When a Si atom (in Cl4Si2; bonded to 3 Cl and Si) of the adsorbed product of the step O-Si(SiCl3)Cl2* + H → O-Si(SiCl3)Cl* + HCl (earlier: Si2Cl6 binds at O-H and loses Cl as HCl; SiCl3 = trichlorosilyl) on α-cristobalite SiO2(101) with 4.9 single silanols per nm² (coverage 0.61 per nm²) is calculated with r2SCAN ΔSCF on r2SCAN+rVV10 geometries (remark: not checked against measurements; the product may have lower forms), the Si 2p3/2 core-level shift (CLS) from the line of Si with bonds to 3 Cl and to Si in gas-phase Si$_{2}$Cl$_{6}$ is -0.81 eV, the ΔBE_initial-state(Si 2p3/2) vs. Si bonded to 3 Cl and Si in Si$_{2}$Cl$_{6}$(g) is -0.13 eV and the core-hole screening contribution to the Si 2p3/2 binding energy shift with respect to Si bound to 3 Cl and another Si in gaseous Si$_{2}$Cl$_{6}$ is -0.68 eV.

We ran r2SCAN ΔSCF on an O atom (neighbours Ga at 1.86 Å (which has 4 O), Ga at 1.88 Å (4 O), Zn at 1.98 Å (4 O); 2.56 Å from the defect) at interstitial H (charge -1; as H on metal; nearest metals Ga at 1.6 Å, Ga at 2.1 Å, Zn at 3.3 Å, In at 3.3 Å and Ga at 3.3 Å) in amorphous InGaZnO$_{4}$ (remark: not checked against measurements; a learned potential made the glass; usually not the lowest form at this charge; without the cell's charged background, about 0.2 eV higher per unit of positive charge) and found that its core-electron binding energy shift ΔCEBE of O 1s from the O mean in the defect-free film is -0.25 eV.

When gaseous Ru(C2H5)2CpI(CO) is calculated with ωB97X-D3(BJ), the dipole moment μ is 5.62 D.

We ran LDA on r2SCAN+rVV10 geometries on Ce in place of Al at the 180° domain wall on (10-10) in wurtzite AlN (the zigzag inversion boundary IDB*, charge +1, one defect per 93 Å² of wall, wall moving held flat) (remark: not checked against measurements) and found that its total barrier to moving the same area of domain wall with no defect present is 2.976 eV.

When a surface O atom (bonded to H and Ta, and to Al of the adsorbate; 2.2 Å below the adsorbate-free surface's top heavy atom) beside the adsorbed product of the step O-H* + AlMe3 → O-AlMe2* + CH4 on amorphous Ta$_{2}$O$_{5}$ surface with OH at an areal density of 4.7 nm⁻² (coverage = 0.79/nm2) is calculated with PBEsol ΔSCF on r2SCAN+rVV10 geometries (remark: its lab check passed, but had no case like this; one small patch, and a learned potential made the glass; the surface is metastable, as it has a lower form; the product may have lower forms), the O 1s core-electron binding energy (CEBE) from the adsorbate-free substrate's vacuum level on a scale anchored to one measured line is 536.54 eV and the O 1s chemical shift referenced to the substrate's own O 1s line is 1.20 eV.

We ran HISS on a strontium dopant on a hafnium site (Sr$_\text{Hf}$) in baddeleyite-type HfO$_{2}$ (net spin moment: 2 μB for charge +2, 1 μB for charge +1, metastable defect configuration for charge +1) (remark: the host itself traps this carrier about as well; this method missed its lab check) and found that its transition level ε(2+/1+) measured from the VBM is 0.93 eV and its transition level ε(2+/1+) measured down from the CBM is 5.64 eV.

We ran ωB97X-D3(BJ) on gaseous Cr(acac)2 (name: bis(acetylacetonato)chromium) and found that its Hirshfeld charge on Cr is 0.51 e, its Hirshfeld charge on each acetylacetonato ligand is -0.26 e, its Hirshfeld N$_{α}$ − N$_{β}$ for the Cr atom is 3.74 and its Hirshfeld spin population on each acetylacetonato ligand is 0.13.

When gaseous CH3SiCl2SiCl2CH2 is calculated with ωB97M-V//ωB97X-D3(BJ) (remark: not checked against measurements), the adiabatic ionisation energy to the rearranged cation is 5.64 eV.

We ran LC-ωPBE-D3(BJ)/SMD//B3LYP-D4 on the aqueous cleavage of the Y-O bond of YF2(H2O)-OY(OH)2(H2O) (a cluster model of Y2O3) by HF2⁻ (3 further explicit waters, etchant at 1 mol/L, a path on which the metal first binds the new group) (remark: this method missed its lab check; includes the metal's uptake of water; the metal may hold too few waters; forms with a further bridge, which can be much lower, were left out) and found that its ΔG of the reactant complex vs. separated reactants (25 °C) is -83.0 kJ/mol, its activation free energy from the separated reactants to the first transition state (Y–F bond formation) at 25 °C is -57.5 kJ/mol, its free energy of intermediate 1 (bond not yet cleaved, new ligand other than water bound to the metal) at 25 °C with respect to the separated reactants is -116.3 kJ/mol, its ΔG‡(TS2) with respect to the separated reactants for Y–F bond formation at 25 °C is -83.2 kJ/mol, its free energy of intermediate 2, with the bond unbroken and a new non-aqua ligand on the metal centre, relative to the isolated reactants at 25 °C is -128.1 kJ/mol and its Gibbs free energy of the product complex relative to the separated reactants at 25 °C is -91.5 kJ/mol.

When an In atom (bonded to 6 O; 3.49 Å from the defect) at interstitial H (charge +1; as a hydroxyl; nearest metals Zn at 2.5 Å, In at 2.5 Å, Zn at 2.7 Å, In at 2.8 Å and Ga at 3.5 Å) in amorphous indium gallium zinc oxide with an atomic ratio of In:Ga:Zn = 3:1:2 is calculated with r²SCAN (remark: such values missed their lab check, which had only other elements; a learned potential made the glass; includes a lasting rearrangement of the glass; the sign means little, as η is near 1), the C_Q (e²qQ/h) of ¹¹⁵In is -203 MHz and the quadrupolar asymmetry parameter η$_{Q}$ is 0.97.

When the bond scission of adsorbed CH$_{3}$CHCH that gives CH$_{2}$CHCH* and H* on copper (111) is calculated with rev-vdW-DF2, the length of the breaking C-H bond in the transition state is 1.72 Å, the magnitude of the imaginary frequency at the transition state in the rigid-slab approximation is 920 cm^-1, the transition-state net Bader charge of the adsorbate is -0.55 e and the E$_{ZPE}$(TS) − E$_{ZPE}$(IS) is -0.19 eV.

When HfO$_{2}$:Al (Pca2₁, 6.25% cation-site substitution, 1.56% of O sites vacant for charge balance) (film orientation (111), biaxial strain -2%, alloy model: one Hf$_{30}$Al$_{2}$O$_{63}$ SQS, domain state: single, tensor axes: 1 = long axis, 3 = P direction from the fluorite reference) is calculated with GGA-PBEsol (remark: not checked against measurements; the polar phase is strongly distorted), the clamped-film piezoelectric coefficient d$_{33}$,f along the film normal is -3.16 pm/V.

We ran rev-vdW-DF2//r2SCAN+rVV10 on the etch step (*Ge)3GeH + H2O(g) → (*Ge)3Ge(OH) + H2(g) (H2O replacing H) on H-terminated Ge(111) (one H per surface Ge atom) (in-plane cell area of 1.25 nm²) (remark: not checked against measurements) and found that its E$_{ads}$ of the reactant (negative if bound) is -0.13 eV, its energy of the separated products relative to the separated reactants is -0.07 eV, its reaction energy before product desorption (relative to isolated reactants) is -0.12 eV and its E$_{des}$ of the gaseous product is 0.05 eV.

We ran HSE on Zn on Si's site next to a vacancy of Si in diamond cubic Si in Fd-3m (in its lowest form at each charge) and found that its relaxation volume ΔV$_{rel}$ of the 0 charge state is -23.6 Å^3, its rate of change of formation energy with (001) in-plane biaxial tensile strain at charge 0 is 182 meV/%, its strain sensitivity of the defect formation energy under [110] uniaxial tensile stress, signed minimum over orientations (q = 0) is 45 meV/% and its strain derivative of the defect formation energy for uniaxial stress along [110] (tensile strain positive), charge state 0, maximum over defect orientations is 125 meV/%.

We ran ωB97M-V/SMD//B3LYP-D4 on NH$_{3}$-mediated Si–O bond scission in the SiO$_{2}$ model cluster Si(OH)$_{2}$F-OSi(OH)$_{3}$ in water (microsolvated by 3 extra waters, 1 mol/L etchant, associative route, not the most favorable path found) (remark: this method missed its lab check) and found that its ΔG‡(25 °C, largest rise from reactants or any earlier minimum) is 103.0 kJ/mol.

We ran r2SCAN with spin–orbit coupling + Boltzmann transport with a constant mean free path on Ca$_{2}$Pd$_{2}$In intermetallic in C2/c, No. 15 (relaxed using the r2SCAN functional, b the shortest axis and a the longest) (remark: not checked against measurements) and found that its orbital magnetoresistance with the field perpendicular to the current (three-axis average, field × mean free path = 100 T nm) is 3.0 %, its orbital magnetoresistance with the field perpendicular to the current (three-axis average, field × mean free path = 1000 T nm) is 56 %, its orbital contribution to the longitudinal magnetoresistance at Bλ = 100 T nm, averaged over x, y and z is 1.7 % and its orbital contribution to the longitudinal magnetoresistance at Bλ = 1000 T nm, averaged over x, y and z is 31 %.